Computed values

## H4MgCdO4 [#12], freestanding sheet, 2L
PBE results
conduction band minimum below the vacuum level: 1.56 eV

## Ca4P2O [#139], (100) face, 8.9 Å slab
HSE06 results
conduction band minimum below the vacuum level: 1.92 eV

## t-hafnium dioxide, (100) face, 8.9 Å slab
LDA results
conduction band minimum below the vacuum level: 2.22 eV
measured: HfO2 (phase not stated): electron affinity 2.7 eV

## WMoO4Br4 [#6], freestanding sheet, 1 monolayer
optB88-vdW results
conduction band minimum below the vacuum level: 6.21 eV

## alpha-cristobalite silicon dioxide [#92], (100) face, 12.7 Å slab
BLYP results
conduction band minimum below the vacuum level: 4.45 eV
measured: SiO2 (phase not stated): electron affinity 0.9 eV

## Sn3PbO4, neutral Sn vacancy (site 2 of 2) in a sheet, 32-atom cell
r2SCAN+rVV10 results
remark: doubtful
conduction band minimum below the vacuum level: 4.39 eV

## hexagonal zinc telluride [#186], (11-20) face, 8.6 Å slab
BLYP results
conduction band minimum below the vacuum level: 2.63 eV
measured: ZnTe (F-43m): electron affinity 3.5 eV (approximate value)

## InAlPSb [P3m1], (11-20) surface, 8.5 Å film
PBE results
conduction band minimum below the vacuum level: 3.94 eV

## Ga2NAs [P3m1], (11-20) surface, 5.4 Å film
PBEsol results
conduction band minimum below the vacuum level: 4.53 eV

## CdZnSb3I [Cc], (010) surface, 15.0 Å film
LDA results
conduction band minimum below the vacuum level: 4.58 eV

## InGaAlAs3 [#156], (11-20) face, 8.2 Å slab
HSE06@PBE results
conduction band minimum below the vacuum level: 3.76 eV

## Ga2Al3As5, (100) film, about 8 Å thick ({110} on the underlying cubic axes)
vdW-DF results
conduction band minimum below the vacuum level: 3.91 eV

## Ga2TeSe [R3m], sheet, 3 layers
PBEsol+D3(BJ) results
remark: doubtful
conduction band minimum below the vacuum level: 4.01 eV

## MoSeTe [#160], freestanding sheet, 3L
HSE06@PBE results
remark: doubtful
conduction band minimum below the vacuum level: 4.71 eV

## Hf3SeS5 [#157], freestanding sheet, 2L
LDA results
conduction band minimum below the vacuum level: 5.47 eV

## ordered GeSe0.75S0.25, freestanding sheet
HSE06 results
conduction band minimum below the vacuum level: 3.08 eV